Calculated properties

Q: What does HSE06 ΔSCF on r²SCAN+rVV10 geometries give for a Cl atom (bonded to 2 Hf of the surface) of reacted SOCl2 (split into ClOS (on Hf and O) and Cl (on Hf)) on bare, unpassivated (-111) surface of the monoclinic polymorph of HfO2 (adsorbed at a surface density of 0.76 × 10¹⁴ per cm²) (remark: not checked against measurements; other products may be lower)?
A: The E_B(Cl 2p3/2) − E_B(Cl 2p3/2, Cl bonded to S in SOCl2 gas) is -2.87 eV.

Task: estimate the B3LYP-D4/C-PCM result for aqueous Zn(OH)(H2O)2-SH (before any attack on the bond shown by the dash).
Answer: internuclear distance of the scissile Zn–S bond to the leaving group 2.273 Å

Task: estimate the HSE06 result for the lithium interstitial adjacent to lithium substituting for gallium (Li(i)–Li(Ga)) in alpha-GaN (charge +1, spin 1, about Cs symmetry, nucleus: N with 4 Ga at 1.93 to 1.95 Å, 2.98 Å from the atom with the most spin, mean of 2 alike).
Answer: isotropic ¹⁴N hfcc 1.95 MHz, ¹⁴N dipolar HFCC A_dip (A∥ = A_iso + 2A_dip) 1.61 MHz, C_Q(¹⁴N) 0.39 MHz, electric field gradient asymmetry parameter 0.26, spin-up minus spin-down electron count in the atom's Voronoi cell 0.057 electrons and integrated s spin density inside the atomic PAW sphere 0.002 electrons

Q: What does TASK on r²SCAN geometries give for Al-doped MgZnO2 (Pmc2₁), 12.5% Al_Zn, 2.6×10²¹ cm⁻³ (ordered alloy, periodically repeated neutral dopants, lattice constants fixed at the undoped r2SCAN values, no SOC) (remark: not checked against measurements)?
A: The number of conduction-band electrons per donor is 1.

Task: estimate the rev-vdW-DF2 result for SiHCl2 adsorbed on Ru/Si-terminated CsCl-type RuSi(110) precovered with 2.1 tmm per nm² (0.97 nm² cell, tmm: trimethylenemethane) (remark: this method missed its lab check on clean surfaces).
Answer: formation energy referenced to gas-phase HCl, SiH4 and H2 -3.13 eV and adsorption energy penalty vs. the clean surface (positive = weaker binding) -0.03 eV

Task: estimate the r²SCAN+rVV10 result for one adsorbed Pt atom on an Pd(100) substrate (remark: this method missed its lab check on barriers; the slab's magnetism may be an artefact).
Answer: ΔE_hop, easy direction 1.130 eV and barrier for replacement of a surface-layer atom by the adatom (exchange process) 0.787 eV

Task: estimate the rev-vdW-DF2 result for substitutional N at a top-layer Sc site of the Sc-terminated ScSi(010) surface (axes c < a < b, N relaxes off the site) (remark: metastable, as the impurity lies lower away from the site).
Answer: vertical position of N above the clean surface's outermost atoms -0.26 Å, N displacement from the ideal lattice site 1.87 Å, shortest N–Si distance 1.82 Å, shortest N–Sc distance 2.05 Å, Bader charge on N -2.01 e and max. host atom displacement 0.23 Å

Q: What does LC-ωPBE-D3(BJ)/SMD//B3LYP-D4 give for the oxidation of the Si–Si bond in the silicon cluster model SiH2F-SiH3 by ClO⁻ in aqueous solution (3 additional explicit water molecules, 1 M etchant, stepwise oxidation) (remark: this method missed its lab check; no saddle was found, so a constrained structure stands in for it)?
A: The Gibbs free energy change at 25 °C from the separated reactants to transition state 1 (Si-O bond-forming step) is 45.3 kJ mol⁻¹.

Task: estimate the HSE06 result for sodium substituting for aluminum (Na(Al)) in 2H-AlN (charge +2, spin 1, about C3v symmetry, nucleus: Al with 4 N at 1.87 to 1.91 Å, 3.25 Å from the atom with the most spin, mean of 3 alike) (remark: the ground state is unsure; may be spin-contaminated; the isotropic part lacks core polarization).
Answer: smallest-magnitude principal value of the ²⁷Al hyperfine tensor 12.8 MHz, intermediate-magnitude principal component of A(²⁷Al) 13.8 MHz and largest-magnitude principal value of the ²⁷Al hyperfine tensor 15.1 MHz

Task: estimate the PBE0-D3(BJ) on r²SCAN+rVV10 geometries result for the reaction Ge-Ge + HF → Ge-F + H-Ge of one molecule with one Ge-Ge bond in GeSe glass (d(Ge–Ge) = 2.62 Å, site selected for a low-lying TS, attacked Ge (2 Se + 2 Ge), leaving Ge (1 Se + 2 Ge, at 81° and 101° to the bond)) (remark: barely checked against measurements; a learned potential made the glass; other bonds change too; probably about 0.2 eV too low, to judge by coupled cluster on molecules).
Answer: E_TS (vs. free gas + empty glass) 1.28 eV and activation energy relative to the molecule's lowest-energy state next to the bond 0.93 eV

Task: estimate the r2SCAN result for an yttrium vacancy defect adjacent to the nitrogen interstitial (Vac(Y)–N(i)) in orthorhombic YSi (Cmcm) (in a hole beside the vacant site) (remark: not checked against measurements; probably only metastable against splitting into two defects).
Answer: defect formation energy relative to the lowest-energy N site at the Y-rich limit where a native defect becomes spontaneous 5.12 eV, defect formation energy relative to the lowest-energy N site at the Si-rich limit where a native defect becomes spontaneous 1.01 eV and formation energy relative to the most stable N site, at the midpoint of the chemical potential range 2.76 eV

Task: estimate the LAK on r²SCAN geometries result for O-doped AlAs (F-43m, 3.4×10²⁰ cm⁻³, 1.56% of As sites substituted) (without spin-orbit coupling, r2SCAN cell size and shape kept as before doping, periodically spaced neutral dopants, local point group 3m) (remark: not checked against measurements).
Answer: shift of the valence band maximum on doping, referenced to the host atomic cores -0.009 eV, unfolded weight at the valence band edge E_v 94 %, O share of the VB edge 0.2 %, VBM exchange splitting ΔE_ex (minority − majority) 0.005 eV, E_C(doped) − E_C(undoped) with the host cores aligned 0.029 eV and unfolded spectral weight of the conduction band minimum 92 %

Task: estimate the LAK on r²SCAN geometries result for an O atom (bonded to 1 In and 2 Ga; 2.77 Å from the defect) at an O vacancy holding two H (charge 0; as two H on metals; the missing O was bonded to 1 In and 2 Ga; nearest metals Ga at 2.0 Å, Ga at 2.2 Å, In at 2.3 Å, Ga at 2.8 Å and Ga at 3.5 Å) in a-In-Ga-O (cation ratio In:Ga = 1:2) (remark: such values missed their lab check; a learned potential made the glass).
Answer: ¹⁷O QCC (C_Q) 4.45 MHz

Task: estimate the r²SCAN+rVV10 result for HfO2:(Sc,Mo) in the polar Pca2₁ phase, on 6.25% and 3.12% of cation sites respectively (no applied stress, random alloy modelled by one Hf29Sc2MoO64 SQS, single-domain, axis convention: 1 the longest axis, 3 parallel to P on the fluorite-referenced branch).
Answer: clamped-ion piezoelectric coefficient e33 0.62 C m⁻², piezoelectric tensor component e33, internal-displacement contribution -2.12 C m⁻² and clamped-ion elastic stiffness C33 452 GPa

Task: estimate the r2SCAN result for W diffusion along the coincidence interface of Ru(0001) with N-terminated wurtzite AlN(000-1) (4:3 heterointerface supercell, azimuthal angle 30°, misfit strain of 0.5% and 0.5% accommodated in AlN) (remark: this method missed its lab check; an idealized interface).
Answer: excess energy of W on a substitutional site over the most favorable W configuration there 0.00 eV and energy of the W_Ru–v_Ru pair above the most favourable W configuration there 0.98 eV

Task: estimate the HSE06 ΔSCF on r²SCAN+rVV10 geometries result for an O atom (in C12H28HfO4; bonded to C and Hf; one of 3 alike) of reacted Hf(OiPr)4 (split into C9H21HfO3 (on O) and C3H7O (on Si)) on amorphous SiO2 with 4.1 Si-CH3 per nm² (coverage 0.34 per nm²) (remark: its lab check passed, but had no case like this; one small patch, and a learned potential made the glass; other products may be lower).
Answer: O 1s BE (vs. E_vac of the adsorbate-free surface, one-point calibration to experiment) 536.04 eV and ΔBE(O 1s) vs. the substrate peak -1.24 eV

Task: estimate the DD-PBE0 on HSE06 geometries result for an oxygen vacancy defect adjacent to tantalum substituting for hafnium (Vac(O)–Ta(Hf)) in ordered Hf0.5Zr0.5O2 (Pc) (polar orthorhombic phase, Hf and Zr in alternate (001) planes, charge 0, spin 1/2, on the O site with 2 Hf and 2 Zr at a mean 2.19 Å, about C1 symmetry, nucleus: O with 2 Hf at 2.03 to 2.13 Å and 1 Zr at 2.16 Å, 3.5 Å from the atom with the most spin).
Answer: isotropic hyperfine interaction with the oxygen-17 nucleus -4.11 MHz, ¹⁷O anisotropic HFCC A_aniso (A∥ = A_iso + 2A_aniso) -1.56 MHz, ¹⁷O quadrupolar coupling constant C_Q 1.35 MHz and spin-up minus spin-down electron count in the atom's Voronoi cell 0.017 electrons

Task: estimate the HSE06 result for the hydrogen interstitial adjacent to an arsenic substitutional (H(i)–As(C)) in cubic diamond (C) (net spin moment: 1 μB for charge +1, 0 μB for charge 0, metastable defect configuration for charge +1) (remark: the pair isn't bound at some charges; such values missed their lab check).
Answer: Franck–Condon relaxation energy in charge state +1 after a vertical transition from charge state 0 0.41 eV, mean number of phonons emitted (Huang–Rhys factor) on relaxing in charge state +1 from the charge 0 geometry 7.3, effective vibrational quantum ħΩ at charge +1 along the generalized coordinate Q between charge states +1 and 0 57 meV, Franck–Condon relaxation energy in charge state 0 after a vertical transition from charge state +1 0.50 eV, mean number of phonons emitted (Huang–Rhys factor) on relaxing in charge state 0 from the charge +1 geometry 6.7 and effective vibrational quantum ħΩ at charge 0 along the generalized coordinate Q between charge states +1 and 0 75 meV

Q: What does HSE06 give for oxygen vacancy with incorporated fluorine near the interface between amorphous La2O3 and the amorphous SiO2 beneath it (z = 6.1 Å into amorphous La2O3, with z = 0 at interface 1) (remark: one site in one model; includes a wider rearrangement of the stack; not checked against measurements)?
A: The binding energy E_b referenced to an isolated F atom, positive for a bound state, with the defect charge unchanged at +1 is 6.95 eV and the dissociation energy for release of a free F atom, E_F = E_CBM of a-La2O3 is 5.39 eV.

Q: What does optB88-vdW on rev-vdW-DF2 geometries give for an ordered monolayer of the phosphonic acid C11H26NO3P (R-PO(OH)2 → RPO3H* + ½ H2, R = 11-aminoundecyl) on bare Ni(111) (4.81 molecules per nm², 1 per cell) (remark: this kind of calculation missed its lab check; such changes were mostly too negative; noisy by about 0.05 eV)?
A: The overlayer-induced change in work function ΔW is -1.83 eV.

Task: estimate the r²SCAN+rVV10 result for a shorted capacitor of tetragonal (P4mm) PbTiO3 (001) between Cu(001) electrodes (16 cation planes thick, ending in TiO2 below and PbO above, fcc Cu strained to fit the film, abrupt single-domain model) (remark: not checked against measurements).
Answer: electrode ε_2 (lower principal value, matched to film, tensile +) 8.7 % and maximum principal strain of the electrode matched to the film (tensile positive) 8.7 %

Q: What does HSE06 on r²SCAN geometries give for S on P's site at the In core of the perfect 60° dislocation in InP (F-43m) (Burgers vector 1/2⟨110⟩, line along ⟨110⟩, glide plane (111), core structure: glide set, with a 5/7 ring and a single period, one defect per 16.7 Å of line) (remark: the same calculation in r2SCAN missed its lab check in Si; includes the potential of a charged line, which depends on the cell)?
A: The segregation energy to the dislocation for charge state +1, sign chosen so that positive means attraction is 0.18 eV.

Q: What does LC-ωPBE-D3(BJ)/SMD//B3LYP-D4 give for Si–C bond cleavage in the low-k organosilicate cluster model Si(OH)F2–CH3 by F⁻ with NH4⁺ in aqueous solution (associative route in 1 M pre-associated etchant with 3 extra explicit solvent waters) (remark: this method missed its lab check)?
A: The free energy of activation ΔG_act (25 °C, max. rise from reactants or any prior minimum) is 154.4 kJ mol⁻¹ and the log10 of the Eyring rate constant per bond (s⁻¹) at 25 °C and 1 M preassociated etchant is -14.3.

Q: What does optB88-vdW//rev-vdW-DF2 give for the reaction Al(Me-amd)I* → AlI* + Me-amd* on Al/Cu-terminated η2-CuAl(001) (axes b < c < a) (Me-amd: N,N'-dimethylacetamidinate) (remark: the same calculation in rev-vdW-DF2 missed its lab check; the saddle has no imaginary mode on a rigid slab)?
A: The E_a from the adsorbed reactant is 0.97 eV.

Task: estimate the HSE06-D3(BJ)//r²SCAN+rVV10 result for the etch step (*Ge)GeI3 + I(g) → *Ge• + GeI4(g) (I• breaking the last Ge-Ge back bond) on Ge(111) with a full layer of H, one on each top Ge atom (1.25 nm² slab cell) (remark: not checked against measurements; its electronic state is in doubt; other bonds change too; without the halogen atom's spin-orbit coupling).
Answer: reaction energy from the separated reactants to the separated products 0.61 eV and reaction energy before product desorption, relative to the separated reactants -0.16 eV

Task: estimate the dielectric-dependent r²SCAN hybrid on r²SCAN geometries result for B_Ga at the Ga core of the perfect 60° dislocation in cubic GaAs (F-43m) (Burgers vector 1/2⟨110⟩, line along ⟨110⟩, glide plane (111), core structure: glide set, with a 5/7 ring and a single period, one defect per 16.0 Å of line) (remark: the same calculation in r2SCAN missed its lab check in Si).
Answer: segregation energy to the dislocation for charge state 0, sign chosen so that positive means attraction 0.78 eV

Task: estimate the HSE06 result for ruthenium substituting for aluminum (Ru(Al)) in monoclinic Al7BN8 (Cm) (ordered compound, not a random alloy, Wyckoff site 4b, 4 × N at d_avg = 1.90 Å) (remark: less sure for a partly filled d or f shell; the host's gap may be too narrow).
Answer: transition level ε(+3/+2) measured from the VBM 0.48 eV, transition level ε(+3/+2) measured down from the CBM 4.56 eV, transition level ε(+2/+1) measured from the VBM 1.35 eV, transition level ε(+2/+1) measured down from the CBM 3.69 eV, transition level ε(+1/0) measured from the VBM 2.30 eV and transition level ε(+1/0) measured down from the CBM 2.75 eV

Q: What does RPBE//rev-vdW-DF2 give for the reaction IrCl3* → IrCl2* + Cl* on Si-terminated IrSi(011) (axes b < a < c) precovered with 3.8 N(CH3)2 per nm² (1.57 nm² cell) (remark: the layer rearranges into a higher form than its reference, and a lower one may exist; an adsorbed state may be short-lived; it may split as it lands; the saddle has no imaginary mode on a rigid slab; an earlier saddle may be higher)?
A: The E_a from the adsorbed reactant is 0.16 eV.

Q: What does r2SCAN give for a Ga atom (bonded to 4 O; to 5 O without the defect; 3.64 Å from the defect) at interstitial H (charge -1; as H on metal; nearest metals Ga at 1.6 Å, Ga at 2.5 Å, Ga at 3.0 Å, Ga at 3.2 Å and Ga at 3.3 Å) in Ga2O3 in the amorphous phase (remark: not checked against measurements; a learned potential made the glass; usually not the lowest form at this charge; includes a lasting rearrangement of the glass; without the cell's charged background, about 0.2 eV higher per unit of positive charge; with the core hole its sign may differ)?
A: The Ga 1s BE shift (initial state only) vs. mean Ga BE of the defect-free film is 0.70 eV and the Ga 1s BE shift (initial state only, same atom, defective minus pristine) is 0.33 eV.

Task: estimate the CCSD(T)//ωB97X-D3(BJ) result for gas-phase e⁻ + AlF3(OC4H8) → AlF2(OC4H8) + F⁺ + 2 e⁻ (thf: tetrahydrofuran) (remark: not checked against measurements).
Answer: thermodynamic threshold (T = 0 K) 24.55 eV

Q: What does HSE06 on r²SCAN geometries give for an O atom (bonded to 2 In and 2 Zn at 1.89 to 2.15 Å) in amorphous In-Ga-Zn oxide (In:Ga:Zn = 2:1:2) (defect-free, quenched sample 6) (remark: such values missed their lab check; a learned potential made the glass)?
A: The ¹⁷O QCC (C_Q) is 2.42 MHz.

Task: estimate the DD-PBE0 on HSE06 geometries result for vanadium substituting for titanium in anatase TiO2 (I41/amd) (charge +2, spin 1/2, about C1 symmetry, nucleus: Ti with 6 O at 1.84 to 2.07 Å, 2.07 Å from the atom with the most spin) (remark: hardly checked against measurements for such a metal; a lower, rearranged state exists).
Answer: isotropic hyperfine parameter a for ⁴⁷Ti 2.87 MHz and axial component of the ⁴⁷Ti hyperfine tensor, (A∥ − a_iso)/2 -0.18 MHz